Computed values

- adsorbed CH3CH on Ru(10-11): rev-vdW-DF2 (remark: some starts fell apart, so it may be short-lived) net atoms-in-molecules (AIM) charge of the adsorbate -0.36 e, ΔΦ_ads at an area of 0.93 nm² per adsorbate -0.47 eV, highest harmonic wavenumber of the adsorbate 3011 1/cm
- HCHO adsorbed on Si-terminated TiSi2(111) (Strukturbericht C54): rev-vdW-DF2 (remark: this method missed its lab check on binding energies) G_ads (harmonic), 10 Pa, 200 °C -0.21 eV, G_ads (harmonic), 10 Pa, 300 °C 0.05 eV, G_ads (harmonic), 10 Pa, 400 °C 0.31 eV
- isolated system of one neutral strontium atom and one neutral niobium atom, pair energy minus the sum of the isolated-atom energies, lowest state found: scalar-relativistic CCSD(T) (remark: not checked against measurements) pair potential V(r) at r = 1.5 Å 25.43 eV, pair potential V(r) at r = 1.6 Å 16.64 eV, pair potential V(r) at r = 1.8 Å 6.928 eV, pair potential V(r) at r = 2 Å 2.796 eV
- clean (110) facet of W, reaction Hf(NMe2)4 → C8H23HfN4* + H* (by C-H scission; Hf(NMe2)4 = tetrakis(dimethylamido)hafnium) at a full inhibitor layer of trimethylamine (bound by NMe3 → C3H8N* + ½ H2; 3.4 per nm²), 1.48 nm² supercell: r2SCAN+rVV10 (remark: not checked against measurements; an unconfirmed saddle; the inhibitors move aside, over an unknown barrier) ΔETS (vs. separated reactants) 0.23 eV, activation barrier from the adsorbed state 0.99 eV, ETS(inhibited) − ETS(uninhibited), each at its best site 3.85 eV
- amorphous In-Ga-O with In:Ga = 3:1, Ga atom (bonded to 5 O; 2.67 Å from the defect) at an O vacancy holding one H (charge +1; as H on metal; the missing O was bonded to 1 In and 2 Ga; nearest metals Ga at 2.1 Å, In at 2.3 Å, Ga at 2.7 Å, Ga at 3.3 Å and In at 3.5 Å): r²SCAN (remark: such values missed their lab check; a learned potential made the glass) nuclear quadrupole coupling constant C_Q of ⁷¹Ga 33.9 MHz, asymmetry ηQ of the quadrupole coupling tensor 0.28
- amorphous Ga-Zn-O with Ga:Zn = 2:1, O atom (neighbours Ga at 1.82 Å (which has 3 O), Ga at 1.90 Å (4 O), Ga at 1.96 Å (5 O); 2.89 Å from the defect) at an O vacancy (charge +1; the missing O was bonded to 2 Ga and 1 Zn; nearest metals Ga at 1.9 Å, Zn at 2.0 Å, Ga at 2.2 Å, Ga at 3.2 Å and Ga at 3.5 Å): LAK on r2SCAN geometries (remark: not checked against measurements; a learned potential made the glass; this form is never the stable one in HSE06) ¹⁷O Fermi contact term -71.0 MHz, principal ¹⁷O hyperfine coupling constant of smallest magnitude -56.0 MHz, ¹⁷O hyperfine principal value (intermediate in magnitude) -57.0 MHz, largest-magnitude principal value of the ¹⁷O hyperfine tensor -101 MHz
- EtSH adsorbed on diamond(100)-(2×1), with one H on each dimer atom, 0.99 intact molecules per nm²: HSE06-D3//r2SCAN+rVV10 (remark: not checked against measurements) adsorption energy (negative if bound) -0.34 eV
- amorphous SiO2 with 4.1 OH per nm², bis(cyclopentadienyl)ruthenium adsorbed, 1.45 nm² cell: transition-state theory on r2SCAN+rVV10 (remark: not checked against measurements; one patch of a glass that a learned potential made; the slab has a lower form) activation energy of non-dissociative desorption at 250 °C (Arrhenius) 0.91 eV, log10 of the frequency factor for molecular desorption in s⁻¹ at 250 °C 16.6, decadic logarithm of the molecular desorption rate constant in s⁻¹ at 150 °C 5.7, decadic logarithm of the molecular desorption rate constant in s⁻¹ at 250 °C 7.8, decadic logarithm of the molecular desorption rate constant in s⁻¹ at 350 °C 9.2, decadic logarithm of the molecular desorption rate constant in s⁻¹ at 450 °C 10.2
- porous organosilicate glass (SiCOH) with a CH3:Si ratio of 2:3 (Si27C18O45H54 model), one H2 molecule, at the migration bottleneck of one glass model, centred 2.78 Å from the nearest atom before gas insertion, tightest contact 2.83 Å from guest H to host H: PBE0-D3(BJ) on r2SCAN+rVV10 geometries (remark: not checked against measurements; the glass is a bond-switching model; a lower path may be missing) permeation energy barrier ΔE_perm (top of the easiest pathway through the glass, with the free gas as zero) -0.07 eV, overall diffusion barrier along the optimal minimum-energy path (MEP) through the glass, referenced to the lowest-energy site 0.05 eV
- bond scission of adsorbed CH3NC(CH3)O that gives CH3C(O)NCH2* and H* on iridium (111): rev-vdW-DF2 (remark: not checked against measurements) energy of reaction with all species adsorbed separately -0.08 eV
- single N-for-O substitution in an amorphous InGaZnO4 model obtained by cooling at 3 K ps⁻¹, at an O site with original In–O bond lengths of 2.06, 2.09 and 2.10 Å, EF at the CBM, referenced to ½N2 and ½O2: DD-PBE0 (remark: a learned potential made the glass; not checked against measurements, and a related check on crystals missed; a single hole may be bound too weakly; one site in one model) E^f (q = 0) 4.66 eV
- unsupported (011) nanosheet comprising 8 cationic layers of antipolar Pbca-ZrO2, reference cell for hkl: 10.1 × 5.3 × 5.1 Å, adsorbate loading per face: 6 H2O per 74 Å²: r2SCAN+rVV10 (remark: not checked against measurements) percentage change from bulk in the separation of cation layers 1 and 2 (labelled from the surface inwards, mean of upper and lower faces) -2.5 %, percentage change from bulk in the separation of cation layers 2 and 3 (labelled from the surface inwards, mean of upper and lower faces) 1.6 %, percentage change from bulk in the separation of cation layers 3 and 4 (labelled from the surface inwards, mean of upper and lower faces) -0.6 %, percentage change from bulk in the separation of cation layers 4 and 5 (labelled from the surface inwards, mean of upper and lower faces) 0.5 %